First-principles data

Within MACE-MPA-0 (machine-learned potential), Nb2V3Mo2 (R-3m) is found to have a polycrystalline shear modulus in the Voigt-Reuss-Hill approximation of 49.23 GPa, an isotropic Young's modulus in the Voigt–Reuss–Hill (VRH) scheme of 137.5 GPa, an elastic modulus C11 of 295.7 GPa, an elastic modulus C12 of 170.2 GPa, an elastic modulus C13 of 199.8 GPa and an elastic modulus C33 of 266.4 GPa.

Within MACE-MPA-0 (machine-learned potential), Y3PS2 (C2/c) is found to have a polycrystalline shear modulus in the Voigt-Reuss-Hill approximation of 53.47 GPa, an isotropic Young's modulus in the Voigt–Reuss–Hill (VRH) scheme of 132.4 GPa, a highest phonon frequency at q = 0 for the cell used in the calculation of 310.0 cm^-1, an E − E(Immm ordering) of -1.451 meV per atom, a Voigt-Reuss-Hill Poisson ratio ν_VRH of 0.238 and a speed of sound (longitudinal, polycrystalline) of 5.819 km s⁻¹.

LiZrRhGe (F-43m) was studied in PET-OMAD-S (machine-learned potential), where its polycrystalline shear modulus in the Voigt-Reuss-Hill approximation equals 55.81 GPa, its isotropic Young's modulus in the Voigt–Reuss–Hill (VRH) scheme equals 147.8 GPa, its elastic modulus C11 equals 179.8 GPa, its elastic modulus C12 equals 120.6 GPa, its elastic modulus C44 equals 85.25 GPa and its Voigt-Reuss-Hill Poisson ratio ν_VRH equals 0.324.

Ba2GaNbO6 (P4/mmm) was studied in MACE-MPA-0 (machine-learned potential), where its polycrystalline shear modulus in the Voigt-Reuss-Hill approximation equals 80.20 GPa, its isotropic Young's modulus in the Voigt–Reuss–Hill (VRH) scheme equals 201.0 GPa, its elastic modulus C11 equals 259.2 GPa, its elastic modulus C12 equals 88.10 GPa, its elastic modulus C13 equals 90.49 GPa and its elastic modulus C33 equals 181.1 GPa.

SrCoHgGa2 (P4/mmm) was studied in MACE-MPA-0 (machine-learned potential), where its polycrystalline shear modulus in the Voigt-Reuss-Hill approximation equals 31.78 GPa, its isotropic Young's modulus in the Voigt–Reuss–Hill (VRH) scheme equals 82.01 GPa, its elastic modulus C11 equals 163.7 GPa, its elastic modulus C12 equals 21.41 GPa, its elastic modulus C13 equals 14.96 GPa and its elastic modulus C33 equals 157.5 GPa.

HfCoNiSi3 (R3m) was studied in PET-OMat-S (machine-learned potential), where its polycrystalline shear modulus in the Voigt-Reuss-Hill approximation equals 54.63 GPa, its isotropic Young's modulus in the Voigt–Reuss–Hill (VRH) scheme equals 146.1 GPa, its elastic modulus C11 equals 231.9 GPa, its elastic modulus C12 equals 98.34 GPa, its elastic modulus C13 equals 113.8 GPa and its elastic modulus C33 equals 225.5 GPa.

Within SevenNet-l3i5 (machine-learned potential), MgZn2Se3 (I-4m2) is found to have a polycrystalline shear modulus in the Voigt-Reuss-Hill approximation of 17.64 GPa, an isotropic Young's modulus in the Voigt–Reuss–Hill (VRH) scheme of 47.43 GPa, an elastic modulus C11 of 80.05 GPa, an elastic modulus C12 of 26.63 GPa, an elastic modulus C13 of 43.97 GPa and an elastic modulus C33 of 68.25 GPa.

Within PET-OMat-S (machine-learned potential), Ni2Pt7 (Fmmm) is found to have a polycrystalline shear modulus in the Voigt-Reuss-Hill approximation of 68.80 GPa, an isotropic Young's modulus in the Voigt–Reuss–Hill (VRH) scheme of 187.4 GPa, a Voigt-Reuss-Hill Poisson ratio ν_VRH of 0.362, a speed of sound (longitudinal, polycrystalline) of 4.130 km s⁻¹, an aggregate shear-wave velocity VS of 1.919 km s⁻¹ and an elastic Debye temperature θD of 263.0 K.

BaCaMnZn2As2O2 (I4mm) was studied in SevenNet-0 (machine-learned potential), where its polycrystalline shear modulus in the Voigt-Reuss-Hill approximation equals 22.82 GPa, its isotropic Young's modulus in the Voigt–Reuss–Hill (VRH) scheme equals 60.54 GPa, its elastic modulus C11 equals 106.4 GPa, its elastic modulus C12 equals 56.71 GPa, its elastic modulus C13 equals 35.12 GPa and its elastic modulus C33 equals 73.64 GPa.

Within PET-OMAD-S+D3(BJ) (machine-learned potential), Ag2Zn2AlGaS6 (P1) is found to have a polycrystalline shear modulus in the Voigt-Reuss-Hill approximation of 23.80 GPa, an isotropic Young's modulus in the Voigt–Reuss–Hill (VRH) scheme of 64.78 GPa, a Voigt-Reuss-Hill Poisson ratio ν_VRH of 0.361, a speed of sound (longitudinal, polycrystalline) of 4.950 km s⁻¹, an aggregate shear-wave velocity VS of 2.309 km s⁻¹ and an elastic Debye temperature θD of 286.6 K.

Cs6BiSbSe6 (R3m) was studied in PET-OMAD-S (machine-learned potential), where its polycrystalline shear modulus in the Voigt-Reuss-Hill approximation equals 6.08 GPa, its isotropic Young's modulus in the Voigt–Reuss–Hill (VRH) scheme equals 15.57 GPa, its elastic modulus C11 equals 16.95 GPa, its elastic modulus C12 equals 4.04 GPa, its elastic modulus C13 equals 11.40 GPa and its elastic modulus C33 equals 31.27 GPa.

Within MACE-MPA-0 (machine-learned potential), Li2WF6 (P312) (remark: doubtful: it relaxed to a cell whose proportions differ from the given one's by over 8%) is found to have a polycrystalline shear modulus in the Voigt-Reuss-Hill approximation of 10.57 GPa, an isotropic Young's modulus in the Voigt–Reuss–Hill (VRH) scheme of 28.24 GPa, an elastic modulus C11 of 67.76 GPa, an elastic modulus C12 of 27.59 GPa, an elastic modulus C13 of 14.46 GPa and an elastic modulus C33 of 32.90 GPa.